Computed values

TaMoCo4 (P-6m2, no. 187) | PBEsol | E_f -0.1 eV/atom
Nb3AsP2 (Cm, no. 8), under biaxial strain of +4.5% in the (001) plane | PBEsol | longest As bond length in the first coordination shell 2.653 Å | lattice strain perpendicular to the (001) planes -3.453 %